Simulation summary

1. native oxide of tungsten, modeled as amorphous WO3 with 4.1 OH per nm², reaction C5H13O2Si* + H2 → C5H14O2Si + H* at a full inhibitor layer of trimethoxy(propyl)silane (bound by Si(nPr)(OMe)3 + H* → SiC5H13O2* + CH4O; 2.0 per nm²), 1.46 nm² cell: r²SCAN+rVV10 (remark: one patch of a glass that a learned potential made) length of the new H-O bond in the product 0.98 Å
2. clean W(110), reaction Ru(tmm)(CO)3 → C7H5O3Ru* + H* (by C-H scission; Ru(tmm)(CO)3 = tricarbonyl(trimethylenemethane)ruthenium) at a full inhibitor layer of ethanol (bound by EtOH → C2H5O* + ½ H2; 6.7 per nm²), 1.48 nm² cell, gas at 10 Pa: transition-state theory on optB88-vdW//r²SCAN+rVV10 (remark: not checked against measurements; assumes that the H is carried off; from a constrained structure, not a true saddle; the inhibitors move aside, over an unknown barrier; the top may be a constrained point on the way into the layer; with estimated vibrations) log10 of the net rate per site in s⁻¹, ignoring competing reactions (150 °C) -31.2, log10 of the net rate per site in s⁻¹, ignoring competing reactions (250 °C) -25.9, log10 of the net rate per site in s⁻¹, ignoring competing reactions (350 °C) -22.2
3. clean Rh(111), reaction HfCl4 → HfCl3* + Cl* at a full inhibitor layer of butanethiol (bound by BuSH → C4H9S* + ½ H2; 7.0 per nm²), 0.99 nm² cell, gas at 10 Pa: transition-state theory on optB88-vdW//r²SCAN+rVV10 (remark: not checked against measurements; a surface atom is drawn up, over an unknown barrier; from a constrained structure, not a true saddle; its electronic state is in doubt; r2SCAN+rVV10's magnetism here may be an artefact; the final products' energy is unknown; the top may be a constrained point on the way into the layer; with estimated vibrations) log10 of the net rate per site in s⁻¹, ignoring competing reactions (150 °C) -59.3, log10 of the net rate per site in s⁻¹, ignoring competing reactions (250 °C) -48.1, log10 of the net rate per site in s⁻¹, ignoring competing reactions (350 °C) -40.4
4. bare TiN(100), reaction C2H5* + H2 → C2H6 + H* at a full inhibitor layer of iodoethane (bound by EtI → C2H5* + I*; 1.7 per nm²), 1.78 nm² cell: r²SCAN+rVV10 Bader charge of the reacting C atom at the transition state -0.37 e
5. amorphous HfO2 with 6.7 OH per 100 Å² of surface, reaction O-H* + SiMe2(nOct)(NMe2) → O-SiMe2(nOct)* + HNMe2 (SiMe2(nOct)(NMe2) = (dimethylamino)dimethyl(octyl)silane), 2.39 nm² cell: optB88-vdW//r²SCAN+rVV10 (remark: r2SCAN+rVV10 missed its lab check on barriers; a lower path may exist; includes a rearrangement of the surface; one patch of a glass that a learned potential made) activation barrier (from the adsorbed state) 1.52 eV
6. OH-terminated amorphous TiO2 (4.1 groups/nm²) with Mo(C6H6)* from Mo(C6H6)2 adsorption (C6H6 given off as the byproduct), H2 adsorbed, 1.46 nm² cell: r²SCAN+rVV10 (remark: one patch of a glass that a learned potential made; the precursor's own reaction is doubtful) change in the cell's dipole moment on adsorption (positive if its positive end points outward) -0.09 e Å, zero-point correction to the adsorption energy 0.16 eV, harmonic entropy of adsorption (250 °C, 1 bar) -124 J/(mol K)
7. disordered RuO2/Ru(0001) with 3.8 OH nm⁻², a stand-in for ruthenium's native oxide, reaction AlMe3 → C3H8Al* + H* (by C-H scission; AlMe3 = trimethylaluminium), 1.57 nm² cell: rev-vdW-DF2//r²SCAN+rVV10 (remark: not checked against measurements; a structure isn't fully relaxed; its electronic state is in doubt; one patch of a glass that a learned potential made; other bonds change too; the reference surface relaxed to a lower form) reaction energy (from the separated reactants to the adsorbed products) -1.53 eV
8. amorphous SiO2 with 4.1 OH per 100 Å² of surface, HfCl4 adsorbed on a full inhibitor layer of benzoic acid (bound by PhCOOH + OH* → C7H5O2* + H2O; 3.4 per nm²), 1.45 nm² cell: transition-state theory on HSE06-D3(BJ)//r²SCAN+rVV10 (remark: not checked against measurements; one patch of a glass that a learned potential made; the slab has a lower form; with estimated vibrations) Arrhenius activation energy of molecular desorption (250 °C) 1.06 eV, log10 of the rate constant of molecular desorption in s⁻¹ (150 °C) 5.3, log10 of the rate constant of molecular desorption in s⁻¹ (250 °C) 7.8, log10 of the rate constant of molecular desorption in s⁻¹ (350 °C) 9.4
9. bare C54-TiSi2(001) slab, H2 adsorbed on a full inhibitor layer of butylphosphonic acid (bound by BuPO3H2 → PC4H10O3* + H*; 3.8 per nm²), 1.57 nm² cell: optB88-vdW//r²SCAN+rVV10 (remark: r2SCAN+rVV10 missed its lab check on layers' densities and losses; the slab has a lower form) molecular adsorption energy (negative if bound) -0.06 eV
10. wurtzite CoO(0001) with 5.7 bridging OH per nm² (a model of cobalt's native oxide), reaction O-H* + HfCl4 → O-HfCl3* + HCl at a full inhibitor layer of (dimethylamino)trimethylsilane (bound by SiMe3(NMe2) + H* → SiC3H9* + C2H7N; 2.8 per nm²), 1.40 nm² cell, gas at 10 Pa: transition-state theory on HSE06-D3(BJ)//r²SCAN+rVV10 (remark: not checked against measurements; from a constrained structure, not a true saddle; the inhibitors move aside, over an unknown barrier; the top may be a constrained point on the way into the layer; with estimated vibrations) log10 of the rate constant of the reaction from the adsorbed state in s⁻¹ (250 °C) -3.8
11. clean Ru(0001), reaction Ta(NMe2)5 → Ta(NMe2)4* + NMe2* (Ta(NMe2)5 = pentakis(dimethylamido)tantalum) at a full inhibitor layer of bis(dimethylamino)dimethylsilane (bound by SiMe2(NMe2)2 → SiC6H17N2* + ½ H2; 1.9 per nm²), less one molecule per cell,, 1.57 nm² cell, gas at 10 Pa: transition-state theory on rev-vdW-DF2//r²SCAN+rVV10 (remark: not checked against measurements; from a constrained structure, not a true saddle; the inhibitors move aside, over an unknown barrier; the top may be a constrained point on the way into the layer; with estimated vibrations) log10 of the net rate per site in s⁻¹, ignoring competing reactions (150 °C) -14.6, log10 of the net rate per site in s⁻¹, ignoring competing reactions (250 °C) -13.1, log10 of the net rate per site in s⁻¹, ignoring competing reactions (350 °C) -12.2
12. hydroxylated rutile SnO2(110), with 4.7 terminal OH and 4.7 bridging OH per nm², reaction O-H* + MoF6 → O-MoF5* + HF, 1.29 nm² cell: ωB97M-V//r²SCAN+rVV10 (remark: r2SCAN+rVV10 missed its lab check on barriers; a lower path may exist; a proton moves first, over the path's highest saddle; sensitive to the slab's thickness) transition-state energy of a proton's move on adsorption (relative to the separated reactants) -0.38 eV
13. hydroxyl-covered wurtzite ZnO(0001) (bridging OH coverage 5.6 nm⁻²), reaction Ru(EtCp)2 → Ru(EtCp)* + EtCp* (Ru(EtCp)2 = bis(ethylcyclopentadienyl)ruthenium) at a full inhibitor layer of aniline (bound by aniline + OH* → C6H6N* + H2O; 4.9 per nm²), less one molecule per cell,, 1.44 nm² cell: rev-vdW-DF2//r²SCAN+rVV10 (remark: not checked against measurements; a structure isn't fully relaxed; a surface atom is drawn up, over an unknown barrier; from a constrained structure, not a true saddle; the polar slab has an unscreened field) transition-state energy (relative to the separated reactants) 8.18 eV, activation barrier (from the adsorbed state) 8.77 eV, shift of the transition-state energy by the inhibitor (inhibited less uninhibited surface, each at its best site) 7.40 eV
14. amorphous Al2O3 with 7.2 OH per nm², reaction O-H* + MoCl5 → O-MoCl4* + HCl at a full inhibitor layer of octylphosphonic acid (bound by OctPO3H2 → OctPO3H2*; 4.5 per nm²), 1.11 nm² cell, gas at 10 Pa: transition-state theory on rev-vdW-DF2//r²SCAN+rVV10 (remark: not checked against measurements; from a constrained structure, not a true saddle; one patch of a glass that a learned potential made; the reference layer relaxed to a lower form; the slab has a lower form; with estimated vibrations) log10 of the rate constant of the reaction from the adsorbed state in s⁻¹ (400 °C) -28.2
15. Si(110) with one H on each top Si atom versus amorphous SiO2 with 4.1 OH per nm², initial uptake of Si3H8 with no inhibitor, precursor at 10 Pa: transition-state theory on optB88-vdW//r²SCAN+rVV10 (no better than guessing on published processes) (remark: r2SCAN+rVV10 missed its lab check on sticking probabilities; first steps on ideal surfaces, not a film's selectivity; one patch of a glass that a learned potential made; the slab has a lower form; this approach missed its lab check on selectivity) log10 of the uptake rate on H-terminated Si(110) over that on SiO2 (400 °C) -9.2, log10 of the uptake rate on H-terminated Si(110) over that on SiO2 (500 °C) -7.9, log10 of the uptake rate on H-terminated Si(110) over that on SiO2 (600 °C) -6.9
16. bare CoSi2(111), ending in a Si-Co-Si trilayer, tetrakis(dimethylamido)hafnium adsorbed on a full inhibitor layer of butanethiol (bound by BuSH → C4H9S* + H*; 3.6 per nm²), 1.10 nm² cell: r²SCAN+rVV10 (remark: not checked against measurements) molecular adsorption energy (negative if bound) -0.85 eV
17. clean Cu(111), reaction C8H20NSi* → CH2* + C7H18NSi* at a full inhibitor layer of butyl(dimethylamino)dimethylsilane (bound by SiMe2(nBu)(NMe2) → SiC8H20N* + ½ H2; 1.3 per nm²), 1.48 nm² cell: transition-state theory on optB88-vdW//r²SCAN+rVV10 (remark: r2SCAN+rVV10 missed its lab check on layers' densities and losses; an unconfirmed saddle; other bonds change too; the products may lie far above their lowest places; the saddle may be that of another motion; with estimated vibrations) log10 of the reverse rate constant in s⁻¹ (250 °C) 9.5
18. (0001)-oriented 4H-SiC whose topmost Si atoms each carry one OH, reaction Mo(PhEt)2 → Mo(PhEt)* + PhEt (Mo(PhEt)2 = bis(ethylbenzene)molybdenum), 0.98 nm² cell: r²SCAN+rVV10 (remark: this method missed its lab check on barriers; a lower path may exist; an electron probably moves on adsorption; crowded by its periodic images; on the hexagonally stacked one of this polytype's two terraces; the path was followed in a higher electronic state; the saddle covers only part of the step; the saddle may be that of another motion) activation barrier (from the adsorbed state) 2.33 eV
19. bare Mo(110), reaction C8H20NSi* → CH2* + C7H18NSi* at a full inhibitor layer of butyl(dimethylamino)dimethylsilane (bound by SiMe2(nBu)(NMe2) → SiC8H20N* + ½ H2; 2.0 per nm²), 1.54 nm² cell: RPBE//r²SCAN+rVV10 (remark: r2SCAN+rVV10 missed its lab check on layers' densities and losses; an unconfirmed saddle) activation barrier 0.53 eV
20. a-MoO3 surface (4.1 OH nm⁻²) representing the native oxide of molybdenum, reaction [C2H5O]* + HfCl4 → Cl* + [C2H5O]HfCl3 at a full inhibitor layer of ethanol (bound by EtOH + OH* → C2H5O* + H2O; 3.4 per nm²), less one molecule per cell,, 1.46 nm² cell, gas at 10 Pa: transition-state theory on ωB97M-V//r²SCAN+rVV10 (remark: not checked against measurements; in the adsorbed product the ligand only bridges to the surface; no saddle was found; one patch of a glass that a learned potential made; other bonds change too; the product can fall back, so it assumes a further step that takes 1 s; the products lie above the transition state; with estimated vibrations) log10 of the net rate per site in s⁻¹, ignoring competing reactions (150 °C) 4.2, log10 of the net rate per site in s⁻¹, ignoring competing reactions (250 °C) 4.0, log10 of the net rate per site in s⁻¹, ignoring competing reactions (350 °C) 4.0
21. bare NiSi(010), in the setting Pnma, whose b is the shortest axis, reaction Hf(NEtMe)4 → C12H31HfN4* + H* (by C-H scission; Hf(NEtMe)4 = tetrakis(ethylmethylamido)hafnium), 2.26 nm² cell, gas at 10 Pa: transition-state theory on r²SCAN+rVV10 (remark: this method missed its lab check on sticking probabilities; assumes that the H is carried off; the slab has a lower form; with estimated vibrations) log10 of the net rate per site in s⁻¹, ignoring competing reactions (150 °C) 0.8, log10 of the net rate per site in s⁻¹, ignoring competing reactions (250 °C) 3.1, log10 of the net rate per site in s⁻¹, ignoring competing reactions (350 °C) 3.9, log10 of the net rate per site in s⁻¹, ignoring competing reactions (450 °C) 4.0
22. Si0.5Ge0.5(100), with OH on each dimer's Si and H on its Ge, on alternate sides of the row versus amorphous SiO2 with 4.1 OH per nm², initial uptake of RuO4 with no inhibitor, precursor at 10 Pa: transition-state theory on r²SCAN+rVV10 (no better than guessing on published processes) (remark: this method missed its lab check on sticking probabilities; first steps on ideal surfaces, not a film's selectivity; one patch of a glass that a learned potential made; the limits are for a further step that takes 1 s or no time; the slab has a lower form; this approach missed its lab check on selectivity) lower limit of log10 of the uptake rate on hydroxylated SiGe over that on SiO2 (150 °C) 11.3, lower limit of log10 of the uptake rate on hydroxylated SiGe over that on SiO2 (250 °C) 10.0, lower limit of log10 of the uptake rate on hydroxylated SiGe over that on SiO2 (350 °C) 9.0, upper limit of log10 of the uptake rate on hydroxylated SiGe over that on SiO2 (150 °C) 23.4, upper limit of log10 of the uptake rate on hydroxylated SiGe over that on SiO2 (250 °C) 22.0, upper limit of log10 of the uptake rate on hydroxylated SiGe over that on SiO2 (350 °C) 21.0
23. a-Si3N4 surface bearing 4.3 NH2 groups and 4.3 NH groups per nm², reaction N-H* + Ru(EtCp)2 → N-Ru(EtCp)* + EtCpH (Ru(EtCp)2 = bis(ethylcyclopentadienyl)ruthenium) at a full inhibitor layer of 1,2-ethanedithiol (bound by ethanedithiol + NH2* → C2H5S2* + NH3; 3.4 per nm²), less one molecule per cell,, 1.16 nm² cell: r²SCAN+rVV10 (remark: an unconfirmed saddle; one patch of a glass that a learned potential made; the reference layer relaxed to a lower form; the slab has a lower form) reacting H-C distance at the transition state 1.40 Å, reacting Ru-N distance at the transition state 2.37 Å, reacting N-H distance at the transition state 1.33 Å, reacting Ru-C distance at the transition state (shortest of 5) 2.35 Å, reacting Ru-C distance at the transition state (longest of 5) 3.70 Å
24. hydroxylated monoclinic ZrO2(-111), with 4.5 bridging OH per nm², carrying the product of Mo(C6H6)2 → Mo(C6H6)* + C6H6, reaction Mo(C6H6)* + H2 → Mo(H2)* + C6H6 (with the co-reactant's H-H bond parted), 1.33 nm² cell: r²SCAN+rVV10 (remark: not checked against measurements; the precursor's own reaction is doubtful) reaction energy (from the separated reactants to the separated products) 2.23 eV, reaction energy (from the separated reactants to the separated products, with the surface annealed) 1.76 eV